Computed values

According to r2SCAN meta-GGA, the (10-1) surface of RbNbS5 in P21/c has a γ$_{surf}$ of 0.15 J/m2.
According to r2SCAN+rVV10, Hg$_5$S$_4$Te(11$\bar{2}$0) in P3m1 has a γ$_{surf}$ of 0.22 J/m2.
According to r2SCAN meta-GGA, Ga$_3$Os(100) in P4$_2$/mnm (remark: may be polar) has a γ$_{surf}$ of 1.64 J/m2.
At the r2SCAN meta-GGA level, BO$_3$PSr$_3$(10$\bar{1}$2) in P6$_3$/mmc (remark: may be polar) shows a γ$_{surf}$ of 1.35 J/m2.